Calculated properties

SrLaCo2Si2 (space group P4mm) by DFT-r2SCAN => L* (CIELAB colour) 73, a* (CIELAB colour) 5, b* (CIELAB color) 8, chroma in the CIE L*a*b* colour space 9
Pt3Cu4 (space group Imm2) by DFT-r2SCAN => interband contribution to ε2 at 0.5 eV 99, interband contribution to ε2 at 0.75 eV 58, interband contribution to ε2 at 1 eV 46, interband contribution to ε2 at 1.25 eV 41, interband contribution to ε2 at 1.5 eV 28, interband contribution to ε2 at 2 eV 19
NaLi₂TlBr₆ (space group R3, No. 146) by r2SCAN+rVV10 => formation energy per atom -1.27 eV/atom
Sc₄N₂S₃ (space group C2/m, No. 12) by DFT-r2SCAN => shear modulus μ 57.9 GPa, Young's modulus of elasticity 145 GPa, Poisson's ratio (μ) 0.26, ρ 3.22 g/cm3, bulk modulus 98.7 GPa, universal anisotropy index A^U 0.31
Sc₃Ru₂Cu (space group Cmmm, No. 65), 99Ru Mössbauer resonance by DFT-r2SCAN => isomeric shift of ruthenium referred to Ru metal -0.08 mm/s, signed quadrupole coupling constant (QCC) of Ru -0.35 mm/s, electric field gradient Vzz at Ru -4.46 ×10²¹ V/m², Ru quadrupolar asymmetry parameter ηQ 0.52
Hf₃Pt₄ (space group R3̄, No. 148) by DFT-r2SCAN => λ at the reflectance dip 400 nm, reflectivity at the dip 40 %
Ti₂NbSnN (space group Cmcm, No. 63) by DFT-r2SCAN => C44 35.9 GPa, C55 59.5 GPa, C66 97.1 GPa
MgCrV(PO4)2(OH)2 (space group P-1) by r2SCAN+U => VB1–VB2 splitting in the spin channel of the VBM 0.17 eV
SrAgGaF₆ (space group P3̄1c, No. 163) by r2SCAN + spin-orbit coupling => r2SCAN-calculated gap including spin-orbit effects 2.93 eV
Sc₄Pd₂Cu (space group R3̄m, No. 166) by DFT-r2SCAN => interband contribution to ε2 at 3 eV 7.4, interband contribution to ε2 at 5 eV 8.6
NaScAt₄ (space group P2/m, No. 10) by r2SCAN shifted to the HSE06 gap + spin-orbit coupling => n∞ 2.37, electronic dielectric constant 5.60, RI at 589 nm 2.63, zero-frequency electronic birefringence Δn(0) 0.145, refractive-index anisotropy at 589 nm 0.346, direct absorption onset at α = 1 μm⁻¹ 1.47 eV
Y₅Mg₄Ru (space group P4/mmm, No. 123) by DFT-r2SCAN => average Bader volume of Y 21.6 Å3, average Bader volume of Mg 29.3 Å3, average Bader volume of Ru 34.1 Å3
ordered LaGa₁.₅Al₂.₅ (space group P4̄m2, No. 115) by DFT-r2SCAN => partial DOS of La 5d states at EF per eV and La atom 0.82, partial DOS of La 4f states at EF per eV and La atom 0.18, partial DOS of Ga 4s states at EF per eV and Ga atom 0.12, partial DOS of Ga 4p states at EF per eV and Ga atom 0.21, partial DOS of Al 3p states at EF per eV and Al atom 0.22
K₃Al₂As₃ (space group P2₁/m, No. 11) by r2SCAN+rVV10 => hole mass along the b-axis 0.70 m_0, effective mass of holes at 3° to the c-axis 1.4 m_0, mh* (3° from a*) 3.6 m_0
Ca₄ZrPd₅ (space group P4/mmm, No. 123) by DFT-r2SCAN => average Bader volume of Ca 13.6 Å3, average Bader volume of Zr 14.3 Å3, average Bader volume of Pd 28.4 Å3
Na₂CaThF₈ (space group I4̄m2, No. 119) by DFT-r2SCAN => shortest Th–F distance 2.33 Å, shortest Ca–F distance 2.36 Å, shortest Na–F distance 2.42 Å